When Co7Ag (space group Fm-3m) (on the lattice of Rh7Ag) is calculated with GGA-PBEsol, the D(E) averaged from about 0.2 eV below to about 0.2 eV above E_F is 1.552 states/eV per atom, the electron spin polarization in an energy window around E_F is -77.26 % and the highest spin magnetic moment among all atomic sites is 1.845 μ_B.
We ran r2SCAN+rVV10 on MgSn3S2Se2 (space group R-3m) and found that its D(E) averaged from about 0.2 eV below to about 0.2 eV above E_F is 0.034 states/eV per atom.
We ran vdW-DF on AgCu7 (space group Fm-3m) and found that its D(E) averaged from about 0.2 eV below to about 0.2 eV above E_F is 0.317 states/eV per atom.
When Mo2GaC MAX phase (space group P63/mmc) is calculated with LDA, the D(E) averaged from about 0.2 eV below to about 0.2 eV above E_F is 0.585 states/eV per atom.
We ran WC on MnCoAl (space group I4mm) and found that its D(E) averaged from about 0.2 eV below to about 0.2 eV above E_F is 1.000 states/eV per atom, its mean magnitude of the group velocity on the Fermi surface is 1.995 10⁵ m/s, its electron spin polarization in an energy window around E_F is 40.02 % and its highest spin magnetic moment among all atomic sites is 1.939 μ_B.
We ran r²SCAN on orthorhombic Mn2FeCo (space group Amm2) (under biaxial strain of -1% in the (001) plane) and found that its D(E) averaged from about 0.2 eV below to about 0.2 eV above E_F is 1.239 states/eV per atom, its strain energy per atom is 3.825 meV/atom and its mean in-plane normal stress in the tension-positive convention is -6.005 GPa.
When orthorhombic Ba2AgAuIn (space group Imm2) (uniaxial strain ε = +1.2% along [010]) is calculated with GGA-PBEsol, the D(E) averaged from about 0.2 eV below to about 0.2 eV above E_F is 0.668 states/eV per atom, the strain energy per atom is 0.446 meV/atom and the uniaxial normal stress (compression negative) is 0.436 GPa.
When orthorhombic CoRh (space group Pnma) (cell parameters taken from CoNi) is calculated with HSE06 (remark: doubtful: it relaxed to a cell whose proportions differ from the given one's by over 8%), the D(E) averaged from about 0.2 eV below to about 0.2 eV above E_F is 0.536 states/eV per atom, the electron spin polarization in an energy window around E_F is -57.27 % and the highest spin magnetic moment among all atomic sites is 2.253 μ_B.
When trigonal Ni2In3 (space group P-3m1) ([11-20] axis strained by +1.5%, remaining dimensions unchanged) is calculated with WC, the D(E) averaged from about 0.2 eV below to about 0.2 eV above E_F is 0.350 states/eV per atom.
We ran LDA on tetragonal Sc2ZrPd (space group P4/mmm) and found that its D(E) averaged from about 0.2 eV below to about 0.2 eV above E_F is 1.091 states/eV per atom and its mean magnitude of the group velocity on the Fermi surface is 3.088 10⁵ m/s.
When tetragonal MnFe5Al4 (space group P4/mmm) is calculated with HISS (remark: doubtful: it relaxed to a cell whose proportions differ from the given one's by over 8%), the D(E) averaged from about 0.2 eV below to about 0.2 eV above E_F is 0.187 states/eV per atom, the electron spin polarization in an energy window around E_F is -5.70 % and the highest spin magnetic moment among all atomic sites is 4.164 μ_B.
We ran WC on tetragonal Y2BiO2 (space group I4/mmm) and found that its D(E) averaged from about 0.2 eV below to about 0.2 eV above E_F is 0.123 states/eV per atom.
When monoclinic TaTi3P4 (space group C2) (under 8 GPa) is calculated with BEEF-vdW, the D(E) averaged from about 0.2 eV below to about 0.2 eV above E_F is 0.920 states/eV per atom.
When trigonal TiVS4 (space group P-3m1) is calculated with rVV10, the D(E) averaged from about 0.2 eV below to about 0.2 eV above E_F is 0.329 states/eV per atom, the electron spin polarization in an energy window around E_F is 36.77 %, the highest spin magnetic moment among all atomic sites is 1.004 μ_B, the magnetocrystalline anisotropy energy (positive for an easy axis) is -0.006 meV/atom, the magnetocrystalline anisotropy energy per unit volume (positive values favor an easy axis) is -0.054 MJ/m³ and the orbital moment of the most magnetic element is -0.011 μ_B.
We ran HSE06 on orthorhombic TaWAs2 (space group Imm2) and found that its D(E) averaged from about 0.2 eV below to about 0.2 eV above E_F is 0.341 states/eV per atom.
When Hf4NbC4 (space group I4/m) is calculated with LDA, the D(E) averaged from about 0.2 eV below to about 0.2 eV above E_F is 0.427 states/eV per atom.